{"compound": "TiMoN", "space_group": "P2₁/c, no. 14", "method": "GGA-PBEsol", "formation energy [eV/atom]": -0.98}
{"compound": "PtGeO₂", "space_group": "P4mm, no. 99", "method": "rev-vdW-DF2", "volume [Å³/atom]": 13.9}